Simulation summary

Calculations on Mg2Rh4GaSi in P4/mmm with DFT (PBEsol) yield a ΔE_f of -0.75 eV atom⁻¹.
Calculations on NbTiFe in Imma, orthorhombic with revTPSS (remark: doubtful: it includes the strain energy of another functional's geometry) yield a ΔE_f of -0.11 eV atom⁻¹.
Calculations on Na2LiAg3C6 in R32, rhombohedral with r2SCAN meta-GGA yield a ΔE_f of 0.33 eV atom⁻¹.
With SevenNet-0 (machine-learned potential), we obtain for ordered PbS0.5Se0.25Te0.25 in P4mm, tetragonal a ΔE_f of -0.50 eV atom⁻¹.